Simulation summary

Compound; Symmetry; Case; Method; Remark; Result; experiment
Cu₂InGaO₄; P3̄m1, trigonal; neutral O vacancy (V_O) (next to 1 Cu and 3 Ga), relative to the pure elements, supercell of 32 atoms; r2SCAN; -; formation energy 4.86 eV; -
BaMgIn3; I-4m2; -; mTASK; -; density of states within about 0.2 eV of the Fermi level 0.268 states/eV per atom; -
ScAuSi; P6̄m2, hexagonal; -; r2SCAN+rVV10; -; density of states within about 0.2 eV of the Fermi level 0.300 states/eV per atom; -
Mg2Pb3S3Se2; C2/m; As substituting for S (next to 3 Mg and 3 Pb), 1 in 9; HSE06; doubtful: it includes the strain energy of another functional's geometry; substitution energy 2.09 eV; -
Sr₃LaTaAl₃O₁₂; Amm2, orthorhombic; -; PBEsol; -; density of states within about 0.4 eV of the Fermi level 0.436 states/eV per atom; -
CaH₂F₄ (0 1 0) surface; Fddd, orthorhombic; 5.0 Å thin film; HSE06; -; theoretical smallest direct gap 9.340 eV; -
BiSb₂GaSe₆; -; neutral Sb vacancy (V_Sb) (5-fold site) in a sheet, 20-atom host supercell; HSE06; doubtful; ionization energy 6.02 eV; -
BaRh₂In₅ (0 1 0) surface; Immm, orthorhombic; 15.6 Å thin film; HSE06; -; theoretical band gap 0.00 eV; -
ScAlN2; R3m; -; r2SCAN; -; "theoretical widest gap near the Fermi level 3.171 eV; theoretical gap between filled and empty levels 3.171 eV"; -
cobalt metal (Co); Fm3̄m, cubic; substitutional W (W_Co), 1-in-27 replacement; LDA (VWN); doubtful; net spin moment of the cell 37.79 μB; -
CaPb₂SnTe₄; P4/mmm, tetragonal; -; HSE06; -; theoretical band gap 1.16 eV; -
Ru₄PdSi₅ (1 1 0) surface; P4/mmm, tetragonal; 8.3 Å thin film; rMS-RPBEl; -; density of states within about 0.2 eV of the Fermi level 0.398 states/eV per atom; -
Co₅InAl₄ (1 0 1) surface; P4/mmm, tetragonal; 5.6 Å thin film; HSE06; -; theoretical band gap 0.00 eV; -
Cd₅HgSeTe₅; P3m1, trigonal; Sb incorporated on the Hg sublattice (Sb_Hg), 1-in-4 replacement; PBEsol; doubtful: the moment doesn't fit the electron count, so bands are partly filled on this k-mesh; theoretical gap between filled and empty levels 0.000 eV; -
HfZrGa₂; I4̄m2, tetragonal; -; MACE-MPA-0 (machine-learned potential); -; lowest optical phonon at the zone centre (negative if imaginary) 52.86 cm⁻¹; -
W2N; P63/mmc; C substituting for N, 1 in 8; r2SCAN; -; density of states within about 0.4 eV of the Fermi level 0.489 states/eV per atom; -
SrNiCuZn; R3m, rhombohedral; Pt incorporated on the Ni sublattice (Pt_Ni), 1-in-8 replacement; WC; doubtful: it includes the strain energy of another functional's geometry; substitution energy -1.35 eV; -
Hf₂CrN₃; Immm, orthorhombic; neutral interstitial B atom (Bᵢ), 30-atom host supercell; PBEsol; -; largest shift of a host atom 0.659 Å; -
CaTiSb₂; R3m, rhombohedral; -; PBEsol; -; volume 25.6 Å³ per atom; -
BaTiO3; C2/c; (001) surface, 5.9 Å film; r2SCAN; -; electron affinity 1.44 eV; BaTiO3 (phase not stated): electron affinity 3.82 eV (conduction band minimum relative to vacuum)
InAl₅P₃As₃; P3m1, trigonal; neutral antisite P on the As sublattice (P_As) (site 1 of 3), 36-atom host supercell; r2SCAN; -; density of states within about 0.4 eV of the Fermi level 0.204 states/eV per atom; -
Sc5ZrN6; C2/m; (010) surface, 4.8 Å film; PBEsol; -; "mean distance to the nearest neighbour 2.181 Å; distance between the film's outermost nuclei 3.004 Å; shortest distance between two atoms 2.176 Å"; -
In₃Bi₃Se₈; R3̄m, rhombohedral; Te incorporated on the Bi sublattice (Te_Bi), 1-in-6 replacement; optB88-vdW; doubtful: it includes the strain energy of another functional's geometry; substitution energy 1.47 eV; -
Mg₄Au₃Ga (1 1 0) surface; P4/mmm, tetragonal; 6.9 Å thin film; PBEsol; doubtful; density of states within about 0.2 eV of the Fermi level 0.350 states/eV per atom; -